Q: What does scalar-relativistic Hartree-Fock give for the isolated neutral Na–Sr diatomic system (lowest electronic state found, spin-unrestricted) (remark: unlike r2SCAN's)?
A: The difference between the numbers of majority- and minority-spin electrons at 0.6 Å is 3 and the difference between the numbers of majority- and minority-spin electrons at 0.9 Å is 3.

Q: What does scalar-relativistic ωB97M-V give for the isolated neutral Ba–W diatomic system (lowest electronic state found, spin-unrestricted) (remark: unlike r2SCAN's)?
A: The difference between the numbers of majority- and minority-spin electrons at 0.7 Å is 4, the difference between the numbers of majority- and minority-spin electrons at 1.2 Å is 0.00, the difference between the numbers of majority- and minority-spin electrons at 1.5 Å is 2, the difference between the numbers of majority- and minority-spin electrons at 1.6 Å is 2, the difference between the numbers of majority- and minority-spin electrons at 1.8 Å is 2 and the difference between the numbers of majority- and minority-spin electrons at 2 Å is 2.

Task: estimate the scalar-relativistic r2SCAN result for the isolated neutral Ca–Tl diatomic system (lowest electronic state found, spin-unrestricted).
Answer: difference between the numbers of majority- and minority-spin electrons at 1.3 Å 1, difference between the numbers of majority- and minority-spin electrons at 1.4 Å 3, difference between the numbers of majority- and minority-spin electrons at 1.5 Å 3, difference between the numbers of majority- and minority-spin electrons at 1.6 Å 3, difference between the numbers of majority- and minority-spin electrons at 1.8 Å 3 and difference between the numbers of majority- and minority-spin electrons at 2 Å 3

Task: estimate the scalar-relativistic r2SCAN result for the isolated neutral He–Co diatomic system (lowest electronic state found, spin-unrestricted) (remark: spin-contaminated, so the true ground state's may differ).
Answer: difference between the numbers of majority- and minority-spin electrons at 1.1 Å 1, difference between the numbers of majority- and minority-spin electrons at 1.2 Å 1 and difference between the numbers of majority- and minority-spin electrons at 1.3 Å 1

Task: estimate the scalar-relativistic ωB97M-V result for an isolated pair of neutral Cr and Sr atoms (lowest electronic state found, spin-unrestricted) (remark: unlike r2SCAN's).
Answer: difference between the numbers of majority- and minority-spin electrons at 1.2 Å 2, difference between the numbers of majority- and minority-spin electrons at 1.3 Å 2, difference between the numbers of majority- and minority-spin electrons at 1.4 Å 2, difference between the numbers of majority- and minority-spin electrons at 1.5 Å 2, difference between the numbers of majority- and minority-spin electrons at 1.6 Å 2 and difference between the numbers of majority- and minority-spin electrons at 2.2 Å 6

Q: What does scalar-relativistic r2SCAN give for the isolated neutral Rb–Ba diatomic system (lowest electronic state found, spin-unrestricted)?
A: The difference between the numbers of majority- and minority-spin electrons at 0.35 Å is 1, the difference between the numbers of majority- and minority-spin electrons at 0.4 Å is 3, the difference between the numbers of majority- and minority-spin electrons at 0.45 Å is 1, the difference between the numbers of majority- and minority-spin electrons at 0.5 Å is 1, the difference between the numbers of majority- and minority-spin electrons at 0.7 Å is 1 and the difference between the numbers of majority- and minority-spin electrons at 0.8 Å is 1.

Q: What does scalar-relativistic CCSD(T) give for an isolated pair of neutral Se and Te atoms (lowest electronic state found, spin-unrestricted) (remark: unlike r2SCAN's)?
A: The difference between the numbers of majority- and minority-spin electrons at 0.35 Å is 2.

Q: What does scalar-relativistic r2SCAN give for the isolated neutral Lu–Tl diatomic system (lowest electronic state found, spin-unrestricted)?
A: The difference between the numbers of majority- and minority-spin electrons at 1.6 Å is 2, the difference between the numbers of majority- and minority-spin electrons at 1.8 Å is 2, the difference between the numbers of majority- and minority-spin electrons at 2 Å is 2, the difference between the numbers of majority- and minority-spin electrons at 2.2 Å is 2, the difference between the numbers of majority- and minority-spin electrons at 2.4 Å is 2 and the difference between the numbers of majority- and minority-spin electrons at 2.6 Å is 2.

Q: What does scalar-relativistic CCSD(T) give for the isolated neutral S–Pb diatomic system (lowest electronic state found, spin-unrestricted) (remark: unlike r2SCAN's)?
A: The difference between the numbers of majority- and minority-spin electrons at 0.45 Å is 2 and the difference between the numbers of majority- and minority-spin electrons at 0.6 Å is 0.00.

Task: estimate the scalar-relativistic LDA result for an isolated pair of neutral Ne and Pt atoms (lowest electronic state found, spin-unrestricted) (remark: unlike r2SCAN's).
Answer: difference between the numbers of majority- and minority-spin electrons at 2 Å 0.00

Q: What does scalar-relativistic r2SCAN give for an isolated pair of neutral Cl and Lu atoms (lowest electronic state found, spin-unrestricted)?
A: The difference between the numbers of majority- and minority-spin electrons at 1.5 Å is 0.00, the difference between the numbers of majority- and minority-spin electrons at 1.6 Å is 0.00, the difference between the numbers of majority- and minority-spin electrons at 1.8 Å is 0.00 and the difference between the numbers of majority- and minority-spin electrons at 2 Å is 0.00.

Task: estimate the scalar-relativistic r2SCAN result for the isolated neutral P–Ag diatomic system (lowest electronic state found, spin-unrestricted).
Answer: difference between the numbers of majority- and minority-spin electrons at 1.2 Å 2, difference between the numbers of majority- and minority-spin electrons at 1.3 Å 2, difference between the numbers of majority- and minority-spin electrons at 1.4 Å 2, difference between the numbers of majority- and minority-spin electrons at 1.5 Å 2, difference between the numbers of majority- and minority-spin electrons at 1.6 Å 2 and difference between the numbers of majority- and minority-spin electrons at 1.8 Å 2

Task: estimate the scalar-relativistic r2SCAN result for the isolated neutral N–Cl diatomic system (lowest electronic state found, spin-unrestricted).
Answer: difference between the numbers of majority- and minority-spin electrons at 0.8 Å 2, difference between the numbers of majority- and minority-spin electrons at 0.9 Å 2, difference between the numbers of majority- and minority-spin electrons at 1 Å 2, difference between the numbers of majority- and minority-spin electrons at 1.1 Å 2, difference between the numbers of majority- and minority-spin electrons at 1.2 Å 2 and difference between the numbers of majority- and minority-spin electrons at 1.3 Å 2

Task: estimate the scalar-relativistic ωB97M-V result for the isolated neutral Ar–Cd diatomic system (lowest electronic state found, spin-unrestricted) (remark: the basis may hold a barely bound electron too tightly; unlike r2SCAN's).
Answer: difference between the numbers of majority- and minority-spin electrons at 0.45 Å 2

Q: What does scalar-relativistic CCSD(T) give for the isolated neutral Zr–Nb diatomic system (lowest electronic state found, spin-unrestricted) (remark: unlike r2SCAN's)?
A: The difference between the numbers of majority- and minority-spin electrons at 1.8 Å is 3.

Task: estimate the scalar-relativistic PBE0 result for the isolated neutral Ar–Ru diatomic system (lowest electronic state found, spin-unrestricted) (remark: unlike r2SCAN's).
Answer: difference between the numbers of majority- and minority-spin electrons at 0.4 Å 0.00 and difference between the numbers of majority- and minority-spin electrons at 1 Å 0.00

Task: estimate the scalar-relativistic LDA result for the isolated neutral La–Hg diatomic system (lowest electronic state found, spin-unrestricted) (remark: unlike r2SCAN's).
Answer: difference between the numbers of majority- and minority-spin electrons at 1 Å 3

Task: estimate the scalar-relativistic ωB97M-V result for the isolated neutral Al–P diatomic system (lowest electronic state found, spin-unrestricted) (remark: unlike r2SCAN's).
Answer: difference between the numbers of majority- and minority-spin electrons at 0.125 Å 2 and difference between the numbers of majority- and minority-spin electrons at 0.4 Å 2

Task: estimate the scalar-relativistic LDA result for the isolated neutral Mo–Lu diatomic system (lowest electronic state found, spin-unrestricted) (remark: unlike r2SCAN's).
Answer: difference between the numbers of majority- and minority-spin electrons at 0.35 Å 3

Task: estimate the scalar-relativistic r2SCAN result for an isolated pair of neutral Mo and Cd atoms (lowest electronic state found, spin-unrestricted).
Answer: difference between the numbers of majority- and minority-spin electrons at 0.35 Å 4, difference between the numbers of majority- and minority-spin electrons at 0.4 Å 2, difference between the numbers of majority- and minority-spin electrons at 0.45 Å 4, difference between the numbers of majority- and minority-spin electrons at 0.5 Å 6, difference between the numbers of majority- and minority-spin electrons at 0.6 Å 2 and difference between the numbers of majority- and minority-spin electrons at 0.7 Å 2

Task: estimate the scalar-relativistic r2SCAN result for the isolated neutral C–Xe diatomic system (lowest electronic state found, spin-unrestricted).
Answer: difference between the numbers of majority- and minority-spin electrons at 0.15 Å 0.00, difference between the numbers of majority- and minority-spin electrons at 0.2 Å 0.00, difference between the numbers of majority- and minority-spin electrons at 0.25 Å 0.00, difference between the numbers of majority- and minority-spin electrons at 0.3 Å 0.00, difference between the numbers of majority- and minority-spin electrons at 0.35 Å 0.00 and difference between the numbers of majority- and minority-spin electrons at 0.4 Å 2

Q: What does scalar-relativistic r2SCAN give for an isolated pair of neutral H and P atoms (lowest electronic state found, spin-unrestricted)?
A: The difference between the numbers of majority- and minority-spin electrons at 0.25 Å is 2, the difference between the numbers of majority- and minority-spin electrons at 0.3 Å is 2, the difference between the numbers of majority- and minority-spin electrons at 0.35 Å is 2, the difference between the numbers of majority- and minority-spin electrons at 0.4 Å is 2, the difference between the numbers of majority- and minority-spin electrons at 0.45 Å is 2 and the difference between the numbers of majority- and minority-spin electrons at 0.5 Å is 2.

Q: What does scalar-relativistic CCSD(T) give for the isolated neutral K–Cu diatomic system (lowest electronic state found, spin-unrestricted) (remark: unlike r2SCAN's)?
A: The difference between the numbers of majority- and minority-spin electrons at 0.6 Å is 0.00.

Task: estimate the scalar-relativistic r2SCAN result for the isolated neutral Na–W diatomic system (lowest electronic state found, spin-unrestricted).
Answer: difference between the numbers of majority- and minority-spin electrons at 1.2 Å 3, difference between the numbers of majority- and minority-spin electrons at 1.3 Å 3, difference between the numbers of majority- and minority-spin electrons at 1.4 Å 3, difference between the numbers of majority- and minority-spin electrons at 1.5 Å 3, difference between the numbers of majority- and minority-spin electrons at 1.6 Å 5 and difference between the numbers of majority- and minority-spin electrons at 1.8 Å 5